| Compound | Space group | Method | Formation enthalpy [eV atom⁻¹] |
|---|---|---|---|
| La3InB | Pm-3m | r2SCAN meta-GGA | -0.27 |
| Ba2CuO2F2 | I4/mmm | r2SCAN meta-GGA | -2.85 |
| BaPb2O3 | Cm | r²SCAN+rVV10 | -1.71 |
| Cs7Pb2Bi3Sb6 | R3m | r²SCAN+rVV10 | -0.45 |
| Cr3Si-type Nb3Sb | - | r2SCAN meta-GGA | -0.36 |
| BaSnTeO6 | P312 | DFT (PBE) | -1.76 |
| Cs2ReBr6 | Fm-3m | DFT (PBE) | -1.06 |
| CsRbSc2I6 | P6_3/mmc | r²SCAN+rVV10 | -1.46 |